Within DFT-LDA, CsNaMgO₂ (C2/c) is found to have a volume per atom of 16 Å3/atom.